Calculated properties

| compound | symmetry | method | net spin moment [μB per atom] |
|---|---|---|---|
| antiperovskite Y3TlC | Pm-3m | r²SCAN | 0.0 |
| ThSrN$_2$ | I4$_1$/amd | r²SCAN+rVV10 | 0.0 |
| Bi$_2$ICl | Cm | optB86b-vdW | 0.0 |
| Na2ThTi3O9 | Pnma | r²SCAN | 0.0 |